DFT results

r2SCAN run on V6WRu5 in Cmmm, #65 finished: principal EFG component V_zz at the W site = -3.54 ×10²¹ V/m², W quadrupolar asymmetry parameter η_Q = 0.41
r2SCAN+rVV10 run on C18H20N4 in P-1, #2 finished: band-gap shift per unit pressure = -155 meV/GPa, calculated band gap volume deformation potential = 1.52 eV, calculated change in the smallest direct energy gap per unit volumetric strain = 1.45 eV, B = 9.8 GPa
r2SCAN+rVV10 run on K2Cu2HfTe4 in C222, #21 finished: principal EFG component V_zz at the K site = -0.43 ×10²¹ V/m², K quadrupolar asymmetry parameter η_Q = 0.18, magnitude of C_Q(K) = 0.632 MHz, highest pure quadrupole resonance frequency of potassium = 0.318 MHz, principal EFG component V_zz at the Hf site = 5.80 ×10²¹ V/m², Hf quadrupolar asymmetry parameter η_Q = 0.01
r2SCAN+U+rVV10 run on KCr2Cl6 in P-31m, #162 finished: convex hull distance ΔE_hull = 41 meV per atom, density ρ = 2.54 g cm⁻³
r2SCAN+rVV10 shifted to the HSE06 gap run on MgWO3(TeO3) in R3, #146 finished: refractive index in the long-wavelength limit = 2.03, ε_∞ = 4.13, refractive index at 589 nm = 2.09, birefringence in the long-wavelength limit = 0.203, birefringence (λ = 589 nm) = 0.224, Abbe value = 25
r2SCAN run on CoAg3Zn4 in P4/mmm finished: magnetization M = 0.0 μ_B/atom
r2SCAN run on ScMgPdIn in F-43m, #216 finished: imaginary dielectric function ε_2 (interband only) at 3 eV = 11, imaginary dielectric function ε_2 (interband only) at 5 eV = 11
r2SCAN run on V6Mn5Ir in Immm, #71 finished: relative change in magnetic moment per unit volumetric strain, (dM/M)/(dV/V) = 1.67, B = 112 GPa